Simulation summary

compound, system, functional, max Hirshfeld ρ_spin on one CH3 group, Hirshfeld spin population on the N atom not bonded to H, Hirshfeld spin population on the C atom not bonded to H, Hirshfeld spin on the NH unit
gaseous HMe-amd⁺, "doublet, cation of: N,N'-dimethylacetamidine", ωB97X-D3(BJ), 0.14, 0.67, 0.04, 0.09